DFT results

## Si dangling bond (backed by two Si and one O) with Al in place of the Si near the interface of SiO2 on Si0.75Ge0.25(001) strained to Si, distance from interface 2 into the Si0.75Ge0.25: 0.8 Å
HSE06 hybrid DFT results
remark: one site in one model; shallow levels aren't counted
stable charge state across the Si0.75Ge0.25 band gap: 0.00 e